InAl2P3 (P3m1), +1% uniaxial strain along [1-100] / MACE-MPA-0 (machine-learned potential) / mean atomic volume: 23 Å³ per atom
monoclinic copper aluminum boride (CuAl₂B₆) (C2/m, No. 12) / MACE-MPA-0 (machine-learned potential) / mean atomic volume: 8 Å³ per atom